DFT results

compound  symmetry  method  shear modulus G [GPa]  Young's modulus of elasticity [GPa]
MgTaOsGa  F-43m  r2SCAN meta-GGA  71  189
Tm5Pb2Ge2  Cmce  r2SCAN meta-GGA  36  92